crystal  case  functional  remark  electronic energy of reaction [eV]  Gibbs reaction energy at 200 °C, all gases at 1 bar each [eV]  Gibbs reaction energy at 300 °C, all gases at 1 bar each [eV]  Gibbs reaction energy at 400 °C, all gases at 1 bar each [eV]
reaction Ru(Me-amd)2(CO)2(g) + 5 CH3CH(CH3)OH(g) → Ru(s) + 5 CH3C(CH3)O(g) + 2 CH2CO(g) + 2 N2(g) + 6 CH4(g)  Me-amd: N,N'-dimethylacetamidinate  rev-vdW-DF2  this method missed its lab check, putting depositions too far uphill  1.62  -5.92  -7.27  -8.62
reaction MoH2Cp2(g) + 4 H2(g) → Mo(s) + 5 C2H4(g)  -  optB88-vdW//rev-vdW-DF2  this method missed its lab check, putting depositions too far uphill  -0.20  -0.41  -0.59  -0.74
the reaction Rh(cod)Cp(g) + 26 H2O(g) → Rh(s) + 13 CO2(g) + 69/2 H2(g)  cod: 1,5-cyclooctadiene  optB88-vdW//rev-vdW-DF2  this method missed its lab check, putting depositions too far uphill  10.41  -6.31  -8.52  -10.83
IrH(PF$_3$)$_4$(g) + 1/4 CH$_3$CH$_2$OH(g) = Ir(s) + 4 PF$_3$(g) + 1/2 CH$_4$(g) + 1/4 H$_2$O(g)  -  rev-vdW-DF2  this method missed its lab check, putting depositions too far uphill  1.58  -1.27  -1.81  -2.35